A Ga atom (with a share of the trapped electrons; neighbours O at 1.85, 1.88 and 1.97 Å; nearest metal Ga at 2.65 Å; 1.42 Å from the defect) at an O vacancy (charge 0; the missing O was bonded to 2 Ga and 1 Zn; nearest metals Ga at 1.4 Å, Ga at 1.5 Å, Zn at 2.1 Å, Zn at 3.1 Å and Ga at 3.1 Å) in amorphous Ga-Zn-O with Ga:Zn = 2:1 was studied in HSE06 on r2SCAN geometries (remark: such values missed their lab check; a learned potential made the glass), where its gallium-71 quadrupolar coupling C_Q equals 22.4 MHz and its EFG asymmetry parameter η equals 0.18.